Calculated properties

According to HSE, AuCs2As (#63) has a Hill shear modulus of 4.89 GPa, a Hill-averaged Young's modulus of 13.41 GPa, a Voigt-Reuss-Hill Poisson ratio ν_VRH of 0.371, a polycrystalline longitudinal elastic wave velocity vl of 2.009 km/s, an isotropic aggregate VS of 0.909 km/s and an elastic Debye temperature θD of 91.01 K.